Q: What does DFT-PBE give for S_{Se} in NiSe2 (space group Pa-3, #205) (1 out of 16)?
A: The mean density of states in a window of roughly ±0.4 eV centred on EF is 0.605 states/eV per atom.

Task: estimate the DFT-PBE result for a (11-20)-oriented NbTaLi2O6 surface (space group R-3, #148) (5.2 Å thick).
Answer: ionisation energy 6.94 eV

Task: estimate the PW91 result for a thin (111)-oriented layer of Zr (t ≈ 10 Å, outermost Zr atoms replaced with Ti).
Answer: theoretical bandgap energy 0.00 eV

Task: estimate the MACE-MPA-0 (machine-learned potential) result for a neutral Y vacancy in YSc2N3 (space group P2/m) (24-atom cell, from the pure elements).
Answer: defect formation energy 7.96 eV

Q: What does DFT-PBE give for Ti2WMoSi4 (space group Pmm2) (under +1.5% of biaxial strain in the (001) plane (on the ordered crystal's own axes))?
A: The mean density of states in a window of roughly ±0.4 eV centred on EF is 0.449 states/eV per atom.

Task: estimate the DFT-PBEsol result for a (001)-oriented rocksalt AgCl surface (space group Fm-3m, #225) (8.4 Å thick) (remark: doubtful: it includes the strain energy of another functional's geometry).
Answer: surface energy per unit area 0.25 J m⁻²

Task: estimate the rev-vdW-DF2 result for a thin (100)-oriented layer of Cu2ThGe2 (thickness t ≈ 8 Å (ordered-cell indices)).
Answer: theoretical bandgap energy 0.00 eV

Task: estimate the DFT-r2SCAN result for a nanosheet of Sb4Se3Te3 (space group P2/m, #10) (1-layer slab).
Answer: electron affinity (EA) 4.71 eV

Q: What does DFT-PBE give for the (110) surface of chalcopyrite CuGaSe2 (space group I-42d) (6.0 Å film)?
A: The ionisation energy is 5.33 eV.

Q: What does PBE+D3(BJ) give for neutral O_{i} in GaB6As (space group C2, #5) (32 atoms/cell) (remark: doubtful: the average over energy may be far from the value at the Fermi level itself, and can even change the other way)?
A: The mean density of states in a window of roughly ±0.4 eV centred on EF is 0.074 states/eV per atom.

Task: estimate the DFT-PBEsol result for Ti3HfN4 (space group Pm-3m, #221).
Answer: ρ_calc 7.909 g/cm3, average nearest-neighbor distance ⟨dNN⟩ 2.149 Å, unit-cell edge length a 4.298 Å, mean separation ⟨d⟩ between hafnium and its 6 closest neighbors 2.149 Å and mean separation ⟨d⟩ between titanium and its 6 closest neighbors 2.149 Å

Q: What does rev-vdW-DF2 give for N_{S} (next to 3 Mo) in MoWS2Te2 (space group P3m1, #156) (1 out of 8)?
A: The substitution energy E_sub is 1.68 eV.

Q: What does DFT (LDA) give for Ni4CoFeB6 (space group Cm, #8) (remark: doubtful: it includes the strain energy of another functional's geometry)?
A: The E_f is -0.33 eV/atom.

Task: estimate the rVV10 result for WMoO6 (space group Pmn21) (remark: without LO-TO splitting).
Answer: maximum zone-center phonon frequency (no LO-TO splitting) 1011 cm-1

Q: What does DFT-PBEsol give for N_{C} (next to 3 Si and 1 W) in WSiC2 (space group P3m1, #156) (1 out of 18)?
A: The mean density of states in a window of roughly ±0.4 eV centred on EF is 0.334 states/eV per atom.

Q: What does RPBE give for SnSiGe2 (space group Cm, #8)?
A: The atomic volume is 26.9 A^3/atom.